DFT results

* 2H-MoTe2 [P63/mmc]: r²SCAN+rVV10 lattice parameter along the a axis 3.546 Å, unit-cell edge length c 14.21 Å; vs observed: a = 3.519, c = 13.964 Å (2H, slightly Te-deficient, MoTe2-x with x 0.01 to 0.1)
* Pb2CGe [R3m], (11-20) surface, d_slab = 6.1 Å: r²SCAN+SOC (remark: doubtful: it includes the strain energy of another functional's geometry) surface energy γ -0.12 J/m2